DFT results

Q: What does r²SCAN+rVV10 give for Sn4As2Se (C2/m)?
A: The density is 6.52 g/cm3, the energy above the convex hull of competing phases is 28 meV atom⁻¹, the cohesion energy is 3.41 eV per atom and the density of states at the Fermi level is 0.20 per eV per atom.

Task: estimate the r²SCAN+rVV10 result for C1 O4 Ta1 (P1, #1).
Answer: density 4.98 g/cm3, energy above the convex hull of competing phases 86 meV atom⁻¹, cohesion energy 6.83 eV per atom and density of states at the Fermi level 0.01 per eV per atom